Calculated properties

| compound | symmetry | case | functional | remark | result |
|---|---|---|---|---|---|
| In2O3 in the amorphous state | - | In atom (bonded to 5 O; 3.42 Å from the defect) at an O vacancy (charge +2; the missing O was bonded to 3 In; nearest metals In at 2.2 Å, In at 2.6 Å, In at 2.7 Å, In at 3.4 Å and In at 3.7 Å) | HSE06 on r2SCAN geometries | such values missed their lab check, which had only other elements; a learned potential made the glass; includes a lasting rearrangement of the glass | ¹¹⁵In quadrupolar coupling constant C_Q -320 MHz |
| Hf(OiPr)4 adsorbed on amorphous Si3N4 with 4.3 NH2 and 4.3 NH per nm² | - | coverage 0.43 per nm², intact | ωB97M-V//r2SCAN+rVV10 | not checked against measurements; partly dissociated, with a bond stretched by over 18%; one small patch, and a learned potential made the glass; counts from the monomer, though the vapour can be largely dimers; the surface is metastable, as it has a lower form; a bond of the surface opens | E_slab+ads − E_slab − E_ads,free -2.14 eV |
| titanium(III) nitride | Fm-3m, No. 225 | step running along the [010] direction on the (100) facet, unreconstructed, one layer high, from the vicinal (201) surface with terraces 4.2 Å wide, for the Ti atom with 5 neighbours within 2.53 Å | DFT (PBEsol) | - | z − z_bulk (z along the outward normal of the vicinal surface) -0.12 Å; average relative bond-length change Δd/d_bulk -1.8 %; occupied d-band center relative to the Fermi level -3.48 eV |
| ordinary silicon-silicon bond near the boundary between nitridated SiO2 and the Si(001) surface | - | 1.2 Å into the Si from interface 1, total charge 0, reaction: Si-Si + H2 → Si-H + H-Si | RPBE + transition-state theory with a kT/h prefactor | one path at one site in one model; not checked against measurements | log10 of the ZPE-corrected forward rate constant in s⁻¹ at 125 °C -14.1; log10 of the ZPE-corrected forward rate constant in s⁻¹ at 400 °C -2.8; log10(k_rev/s⁻¹) with zero-point energy correction at 125 °C 1.0; log10(k_rev/s⁻¹) with zero-point energy correction at 400 °C 6.1 |
| wurtzite AlN co-doped with Mg (25% of cation sites) and Si (25% of cation sites) | - | stress-free, one quasi-random Al24Mg12Si12N48 cell | DFT (r2SCAN) | the same calculation in r2SCAN+rVV10 missed its lab check | kt2 (electromechanical coupling) 6.7 % |
| clean W(110) | - | reaction MoO2Cl2 → MoOCl2* + O* at a full inhibitor layer of butanethiol (bound by BuSH → C4H9* + S* + ½ H2; 2.7 per nm²), 1.48 nm² cell | rev-vdW-DF2//r2SCAN+rVV10 | not checked against measurements; the inhibitors move aside, over an unknown barrier | reaction energy before product desorption, relative to the separated reactants -2.80 eV |
| Ga2O3 in the amorphous state | - | O atom (neighbours Ga at 1.85 Å (which has 4 O), Ga at 1.89 Å (5 O), Ga at 2.04 Å (5 O); 2.37 Å from the defect) at an O vacancy (charge +2; the missing O was bonded to 3 Ga; nearest metals Ga at 2.1 Å, Ga at 2.1 Å, Ga at 2.3 Å, Ga at 2.7 Å and Ga at 3.1 Å) | DFT (r2SCAN) | not checked against measurements; a learned potential made the glass; without the cell's charged background, about 0.2 eV higher per unit of positive charge; with the core hole its sign may differ | initial-state O 1s core-level binding energy shift relative to the O average in the defect-free film 0.23 eV; O 1s binding energy shift in the initial-state approximation, relative to the same atom without the defect 0.95 eV |
| reaction Ni(acac)2* + H* → Ni(acac)* + Hacac* on Al/Ni-terminated NiAl(110) | - | Hacac: acetylacetone (enol), acac: acetylacetonate | r2SCAN+rVV10//rev-vdW-DF2 | this method puts whole depositions too far uphill | reaction energy E_rxn, non-interacting separate adsorbates 0.53 eV |
| α-germanium(II) selenide | Pnma, No. 62 | carbon interstitial defect (C_{i}) | DD-RSH-CAM | - | shortest C–Se bond length, q = +2 1.94 Å; shortest C–Se bond length, q = +1 1.94 Å; shortest C–Se bond length, q = 0 1.93 Å; shortest C–Se bond length, q = -2 1.92 Å |
| B2 InLa | - | r2SCAN structure | hybrid DFT (HSE06) | the lattice has imaginary phonons at 295 K in one or more functionals | average Fermi velocity 7.89 ×10⁵ m/s |
| gas-phase dissociation C2N2⁻ → CN⁻ + CN | - | parent molecule: cyanogen | ωB97M-V//ωB97X-D3(BJ) | not checked against measurements | E_diss at 0 K 2.56 eV |
| substitutional C at the B site with an adjacent H adatom in a freestanding h-BN monolayer | - | - | dielectric-dependent range-separated hybrid r2SCAN | one charge is never the lowest in HSE06 (negative U); such values missed their lab check | E(1+/0) - E_VBM 0.51 eV; charge-state transition energy E(+1/0) on the absolute vacuum scale -7.33 eV |
| cleavage of adsorbed SiFI into adsorbed SiF and one I adatom on the Si-terminated (021) face of TiSi2 in the C49 structure (lattice constants ordered a < c < b) | - | - | optB88-vdW//rev-vdW-DF2 | the same calculation in rev-vdW-DF2 missed its lab check; the saddle has no imaginary mode on a rigid slab; the surface itself rearranges; the barrier may be too low, as DFT didn't follow the whole path | forward activation barrier from the adsorbed reactant 0.12 eV |
| O2 molecule at an interstitial site in amorphous InGaZnO with an In:Ga:Zn ratio of 5:1:6 | - | - | HISS | a learned potential made the glass; not checked against measurements, and a related check on crystals missed | standard deviation among sites neighboring voids of the 0/-2 charge-state transition level 0.23 eV; standard deviation among sites neighboring voids of the 0/-1 charge-state transition level 0.09 eV; standard deviation among sites neighboring voids of the -1/-2 charge-state transition level 0.42 eV |
| the gas-phase dissociative electron attachment e⁻ + Cu(NH2) → Cu + NH2⁻ | - | - | ωB97M-V//ωB97X-D3(BJ) | not checked against measurements | thermochemical threshold Eth(0 K) 1.90 eV |
| In–Bi pair (neutral atoms, isolated) | - | lowest electronic state found, relative to the separate atoms | scalar-relativistic MP2 | not checked against measurements; lacks spin-orbit coupling, which matters here | interaction potential at an internuclear distance of 2 Å 3.368 eV; interaction potential at an internuclear distance of 2.2 Å 0.540 eV; interaction potential at an internuclear distance of 2.4 Å -0.561 eV; interaction potential at an internuclear distance of 2.6 Å -1.083 eV |